First-principles data

[Hartree-Fock] AlSiS₃ (space group P3̄1m, No. 162): shear modulus (Hill average) = 52.81 GPa, Young's modulus (Hill average) = 130.6 GPa, elastic constant C11 = 191.2 GPa, elastic constant C12 = 55.50 GPa, elastic constant C13 = 36.73 GPa, elastic constant C33 = 124.8 GPa
[SevenNet-0+D3(BJ) (machine-learned potential)] Y2BiCu3O6 (space group C2/m): shear modulus (Hill average) = 19.95 GPa, Young's modulus (Hill average) = 56.56 GPa, highest zone-centre vibration of the computed cell = 684.6 cm⁻¹, energy of mixing from YCuO2 and BiCuO2 in the R-3m structure = -3.573 meV/atom, Poisson's ratio (Hill average) = 0.418, longitudinal speed of sound in a polycrystal = 4.923 km/s
[EAM (force field)] Co₂Ni₂PdPt₅Cu₆ (space group P1, No. 1): shear modulus (Hill average) = 51.49 GPa, Young's modulus (Hill average) = 139.1 GPa, highest zone-centre vibration of the computed cell = 261.4 cm⁻¹, energy of mixing from Co2Ni3Pt5Cu6 and Co2Pd3Pt5Cu6 in the P1 structure = 16.51 meV/atom, Poisson's ratio (Hill average) = 0.351, longitudinal speed of sound in a polycrystal = 4.020 km/s
[MACE-MPA-0 (machine-learned potential)] Co4Al13 (space group Pnnm): shear modulus (Hill average) = 63.85 GPa, Young's modulus (Hill average) = 164.9 GPa, Poisson's ratio (Hill average) = 0.291
[PET-MAD-S 1.6 (machine-learned potential)] Au3CuIn2Sn6 (space group P-3m1): shear modulus (Hill average) = 12.67 GPa, Young's modulus (Hill average) = 35.53 GPa, elastic constant C11 = 84.35 GPa, elastic constant C12 = 53.73 GPa, elastic constant C13 = 51.22 GPa, elastic constant C33 = 68.42 GPa
[PBEsol] LaAuS2 (space group Pmma): shear modulus (Hill average) = 24.21 GPa, Young's modulus (Hill average) = 63.02 GPa, Poisson's ratio (Hill average) = 0.302, longitudinal speed of sound in a polycrystal = 3.529 km/s, transverse speed of sound in a polycrystal = 1.880 km/s, elastic Debye temperature = 216.1 K
[GFN1-xTB (tight binding)] Ga₄AsP₂Bi (space group P4̄2m, No. 111): shear modulus (Hill average) = 23.93 GPa, Young's modulus (Hill average) = 62.57 GPa, highest zone-centre vibration of the computed cell = 254.3 cm⁻¹, energy of mixing from Ga4As3Bi and Ga4P3Bi in the P-43m structure = -7.414 meV/atom, Poisson's ratio (Hill average) = 0.307, longitudinal speed of sound in a polycrystal = 4.173 km/s
[EAM (force field)] PdNi₄ (space group I4/m, No. 87): shear modulus (Hill average) = 64.05 GPa, Young's modulus (Hill average) = 170.0 GPa, elastic constant C11 = 233.4 GPa, elastic constant C12 = 117.0 GPa, elastic constant C13 = 142.2 GPa, elastic constant C33 = 209.4 GPa
[HSE06] CdSiSbAs (space group I212121): shear modulus (Hill average) = 30.37 GPa, Young's modulus (Hill average) = 77.70 GPa, energy of mixing from CdSiAs2 and CdSiSb2 in the I-42d structure = 27.19 meV/atom, Poisson's ratio (Hill average) = 0.279, longitudinal speed of sound in a polycrystal = 4.372 km/s, transverse speed of sound in a polycrystal = 2.419 km/s
[MACE-MPA-0 (machine-learned potential)] MnCoGe (space group P6̄2m, No. 189): shear modulus (Hill average) = 54.66 GPa, Young's modulus (Hill average) = 145.4 GPa, elastic constant C11 = 214.6 GPa, elastic constant C12 = 99.74 GPa, elastic constant C13 = 124.5 GPa, elastic constant C33 = 161.3 GPa
[r2SCAN] Sr2Cu2BiSb (space group C2/m): shear modulus (Hill average) = 34.62 GPa, Young's modulus (Hill average) = 84.35 GPa, energy of mixing from SrCuBi and SrCuSb in the P63/mmc structure = 0.947 meV/atom, Poisson's ratio (Hill average) = 0.218, longitudinal speed of sound in a polycrystal = 3.839 km/s, transverse speed of sound in a polycrystal = 2.304 km/s
[MACE-MPA-0 (machine-learned potential)] TiNb₃Al₁₂ (space group Im3̄m, No. 229): shear modulus (Hill average) = 45.51 GPa, Young's modulus (Hill average) = 121.1 GPa, highest zone-centre vibration of the computed cell = 363.9 cm⁻¹, energy of mixing from TiAl3 and NbAl3 in the Pm-3m structure = -7.584 meV/atom, Poisson's ratio (Hill average) = 0.331, longitudinal speed of sound in a polycrystal = 6.489 km/s
[PBEsol] YBiV₂O₈ (space group I4̄m2, No. 119): shear modulus (Hill average) = 43.30 GPa, Young's modulus (Hill average) = 116.9 GPa, energy of mixing from BiVO4 and YVO4 in the I41/amd structure = 5.321 meV/atom, Poisson's ratio (Hill average) = 0.349, longitudinal speed of sound in a polycrystal = 5.926 km/s, transverse speed of sound in a polycrystal = 2.850 km/s
[r2SCAN] Rh₄Co₆NiRu (space group P1̄, No. 2) (remark: doubtful): shear modulus (Hill average) = 96.79 GPa, Young's modulus (Hill average) = 253.5 GPa, energy of mixing from Rh2Co3Ni and Rh2Co3Ru in the C2/m structure = 7.476 meV/atom, Poisson's ratio (Hill average) = 0.309, longitudinal speed of sound in a polycrystal = 5.799 km/s, transverse speed of sound in a polycrystal = 3.046 km/s
[SevenNet-0 (machine-learned potential)] Ni2CuIn2 (space group P-3m1): shear modulus (Hill average) = 25.86 GPa, Young's modulus (Hill average) = 72.41 GPa, elastic constant C11 = 161.0 GPa, elastic constant C12 = 112.5 GPa, elastic constant C13 = 92.25 GPa, elastic constant C33 = 172.0 GPa
[MACE-MPA-0 (machine-learned potential)] Pd₃MnS₄ (space group P4₂/m, No. 84): shear modulus (Hill average) = 26.57 GPa, Young's modulus (Hill average) = 73.47 GPa, elastic constant C11 = 152.3 GPa, elastic constant C12 = 76.87 GPa, elastic constant C13 = 77.32 GPa, elastic constant C33 = 171.9 GPa
[EAM (force field)] Ta3Au2 (space group I4/mmm) (remark: doubtful: it relaxed to a cell whose proportions differ from the given one's by over 8%): shear modulus (Hill average) = 43.40 GPa, Young's modulus (Hill average) = 119.3 GPa, elastic constant C11 = 193.6 GPa, elastic constant C12 = 138.3 GPa, elastic constant C13 = 144.7 GPa, elastic constant C33 = 185.1 GPa
[MACE-MPA-0 (machine-learned potential)] Rb₂VSe₅ (space group C2, No. 5) (remark: not the ground state): shear modulus (Hill average) = 4.57 GPa, Young's modulus (Hill average) = 12.30 GPa, Poisson's ratio (Hill average) = 0.347, longitudinal speed of sound in a polycrystal = 2.264 km/s, transverse speed of sound in a polycrystal = 1.097 km/s, elastic Debye temperature = 113.6 K
[PET-OMat-S (machine-learned potential)] PtZn5Co3 (space group Imm2): shear modulus (Hill average) = 46.54 GPa, Young's modulus (Hill average) = 125.3 GPa, highest zone-centre vibration of the computed cell = 219.4 cm⁻¹, energy of mixing from PtZn8 and PtCo8 in the I4/mmm structure = 25.27 meV/atom, Poisson's ratio (Hill average) = 0.346, longitudinal speed of sound in a polycrystal = 4.461 km/s
[PET-OMat-S (machine-learned potential)] MoCu4Ni3 (space group Pmm2): shear modulus (Hill average) = 58.74 GPa, Young's modulus (Hill average) = 158.3 GPa, highest zone-centre vibration of the computed cell = 296.1 cm⁻¹, Poisson's ratio (Hill average) = 0.347, longitudinal speed of sound in a polycrystal = 5.253 km/s, transverse speed of sound in a polycrystal = 2.540 km/s
[MACE-MPA-0 (machine-learned potential)] Y₅SbBi₄ (space group I4/m, No. 87): shear modulus (Hill average) = 31.07 GPa, Young's modulus (Hill average) = 77.88 GPa, elastic constant C11 = 112.3 GPa, elastic constant C12 = 28.73 GPa, elastic constant C13 = 17.04 GPa, elastic constant C33 = 123.9 GPa
[vdW-DF3-opt2] K3Ag3Sb2 (space group R-3m): shear modulus (Hill average) = 11.58 GPa, Young's modulus (Hill average) = 29.74 GPa, elastic constant C11 = 40.83 GPa, elastic constant C12 = 13.65 GPa, elastic constant C13 = 13.83 GPa, elastic constant C33 = 42.66 GPa
[MEAM (force field)] Cr2Co (space group I4/mmm) (remark: doubtful: it relaxed to a cell whose proportions differ from the given one's by over 8%): shear modulus (Hill average) = 43.54 GPa, Young's modulus (Hill average) = 120.7 GPa, elastic constant C11 = 298.1 GPa, elastic constant C12 = 104.6 GPa, elastic constant C13 = 154.1 GPa, elastic constant C33 = 185.1 GPa
[PET-OMat-S (machine-learned potential)] NiB₄ (space group R3̄m, No. 166): shear modulus (Hill average) = 154.6 GPa, Young's modulus (Hill average) = 382.2 GPa, elastic constant C11 = 384.6 GPa, elastic constant C12 = 121.6 GPa, elastic constant C13 = 165.1 GPa, elastic constant C33 = 541.0 GPa